DFT results

PBEsol predicts that the (0001) facet of Mo1 Ta2 Ti6 [P-3] (8.4 Å slab) has a calculated energy gap of 0.00 eV. PBEsol predicts that the (100) facet of Pd2 Pt2 Sn1 [C2/m] (9.4 Å slab) has an average DOS within approximately ±0.2 eV of the Fermi level of 0.723 states/eV per atom.